At the r2SCAN+U level, andalusite-type Al₂GeO₅ shows a computed bandgap of 3.80 eV.